Simulation summary

With r2SCAN, we obtain for LiRu2O4 in Pnma a density of 6.41 g/cm³.
Calculations on SnPdLu in P6̄2m, hexagonal with r2SCAN yield a G of 27.6 GPa, an E of 76.2 GPa, a Poisson's ratio of 0.38, a density of 10.6 g/cm³, a bulk modulus of elasticity of 100 GPa and an A^U of 25.
With HSE06, we obtain for Ba3Bi2MgO9 in P-3m1 a calculated smallest direct gap of 0.78 eV, a calculated Eg (with SOC) of 0.74 eV and a calculated smallest direct gap including spin–orbit coupling (SOC) of 0.76 eV.
With r2SCAN, we obtain for LiAcC₂N₄ in P2₁/m, monoclinic an E_above_hull of 0.0 meV per atom, an energy of cohesion of 5.82 eV per atom, a density of 4.78 g/cm³ and a DFT+SOC formation energy of -0.885 eV per atom.
With r2SCAN, we obtain for Ca2Pt4InGa3 in P-4m2 a DOS at EF of 0.43 per eV per atom.
Calculations on CoCaBN in P4/nmm, tetragonal with r2SCAN yield a reflectance at 450 nm of 36 %, a reflectance at 550 nm of 39 %, a reflectance at 633 nm of 36 % and a reflectance at 650 nm of 36 %.
Calculations on Al₄Cu₉La in I4/mcm, tetragonal with r2SCAN yield a Vzz at the La nucleus of 0.55 ×10²¹ V/m², a quadrupole asymmetry parameter for lanthanum of 0.00, a La quadrupolar coupling constant CQ (absolute value) of 2.76 MHz, a highest-frequency La NQR line of 0.591 MHz, a Vzz at the Al nucleus of -1.19 ×10²¹ V/m² and a quadrupole asymmetry parameter for aluminum of 0.47.
With r2SCAN, we obtain for AlAu₁₁Ba in C2/m, monoclinic a 5p-projected electron count per Ba site in the occupied bands of 6.0, an occupied Ba 5p band center relative to the Fermi level of -13.48 eV, a 5d-projected electron count per Au site in the occupied bands of 9.8, an occupied Au 5d band center relative to the Fermi level of -4.42 eV, a 3p-projected electron count per Al site in the occupied bands of 2.6 and an occupied Al 3p band center relative to the Fermi level of -4.22 eV.
Calculations on La4BiTe3 in R-3m with r2SCAN+rVV10 yield a volume-normalised absorption cross-section of a small spherical particle in water over 400–700 nm of 14 μm²/μm³ and a volume-normalised absorption cross-section of a small spherical particle in water over 700–1350 nm of 19 μm²/μm³.
With r2SCAN, we obtain for Ga₅CoZr in P4/mmm, tetragonal a 4p-projected electron count per Ga site in the occupied bands of 2.1 and an occupied Ga 4p band center relative to the Fermi level of -4.30 eV.
Calculations on C₂₆H₂₀N₆O₁₂ in P1̄, triclinic with r2SCAN+rVV10 yield an E_f of -0.2 eV per atom.
Calculations on Ti4Mn3Al in P4/mmm with r2SCAN yield a ħω_p of 3.18 eV, a vF,rms of 3.36 ×10⁵ m/s, a bulk resistivity × electron mean free path of 17.8 ×10⁻¹⁶ Ω m², a minimum plasma energy ħω_p of 2.23 eV, a plasma frequency along the direction where it is highest of 3.56 eV and a ρλ product along the best axis of 13.8 ×10⁻¹⁶ Ω m².
Calculations on Na₃B₅O₈S in P2₁/c, monoclinic with r2SCAN + spin-orbit coupling yield a magnitude of the valence-band spin splitting of 0.00 meV, a valence-band linear Rashba/Dresselhaus spin-splitting coefficient of 0.00 eV Å, a magnitude of the conduction-band spin splitting of 0.00 meV and a CB spin-splitting coefficient α of 0.00 eV Å.
Calculations on Ga₄Ni₆Sr in P6̄m2, hexagonal with r2SCAN yield a C11 of 191 GPa, a C12 of 103 GPa, a C13 of 100 GPa, a C33 of 187 GPa and a C44 of 55.9 GPa.
With r2SCAN, we obtain for Sn₂AlBa₂ in Ibam, orthorhombic a B0 of 30 GPa.
Calculations on BeCdSe₂ in Pmn2₁, orthorhombic with r2SCAN yield an electron effective mass along b of 0.17 m₀, an electron effective mass along the c axis of 0.21 m₀ and a me*[100] of 0.23 m₀.
Calculations on Ga₄BaO₇ in C2/c, monoclinic with r2SCAN yield a 5p-projected electron count per Ba site in the occupied bands of 5.9, a centre of gravity of the occupied Ba 5p states with respect to the top of the valence band of -10.20 eV, a 4s-projected electron count per Ga site in the occupied bands of 0.5, a centre of gravity of the occupied Ga 4s states with respect to the top of the valence band of -5.72 eV, a 4p-projected electron count per Ga site in the occupied bands of 0.8 and a centre of gravity of the occupied Ga 4p states with respect to the top of the valence band of -3.31 eV.
Calculations on NiFeS4 in P21/c with HSE06 yield a calculated bandgap energy of 2.0 eV.
Calculations on beta-VAgO₃ in Cm, monoclinic with HSE06 yield a calculated bandgap energy of 2.9 eV.
With r2SCAN, we obtain for Al₃Rh₇ in C2/m, monoclinic a maximum ρλ over the transport axes of 30.0 ×10⁻¹⁶ Ω m².
With r2SCAN, we obtain for PdSrSi₂ in Cmcm, orthorhombic (remark: metallic, and in good metals electrons carry most of the heat) a bulk-to-shear modulus ratio of 2.11, a longitudinal speed of sound of 5.19 km s⁻¹, a transverse sound velocity of 2.79 km s⁻¹, an average speed of sound of 3.12 km s⁻¹, a ΘD of 342 K and an amorphous limit of the lattice thermal conductivity of 0.81 W/mK.
Calculations on TaBiBa₂O₆ in R3̄, rhombohedral with r2SCAN yield a density of 8.01 g/cm³.
With r2SCAN+rVV10, we obtain for Bi₈Se₃ in R3̄m, rhombohedral a real part ε1 of the complex permittivity for 633 nm light of 14 and an ε2 at 633 nm of 32.
Calculations on BaAgBiS3 in P21/m with r2SCAN+rVV10 yield a bulk-to-shear modulus ratio of 1.98, a longitudinal speed of sound of 3.72 km s⁻¹, a transverse sound velocity of 2.04 km s⁻¹, an average speed of sound of 2.28 km s⁻¹, a ΘD of 229 K and an amorphous limit of the lattice thermal conductivity of 0.50 W/mK.